{"compound": "alpha-cristobalite SiO₂ (101) surface carrying 4.9 × 10¹⁴ single silanols/cm²", "system": "band of the O-H stretch of hydrogen-bonded OH bonded to Si (2 modes per cell) at the reacting site before the step O-Hf(C5H5)(OH)2* + H2O → O-Hf(OH)3* + CpH (earlier: HfCp(NMe2)3 binds at O-H and loses NMe2 as HNMe2, then H2O replaces the grafted group's NMe2 with OH, releasing HNMe2 (twice)), 1.6 nm² cell", "method": "PBEsol", "remark": "not checked against measurements", "IIR per cell (E ⊥ surface) [km/mol]": 390}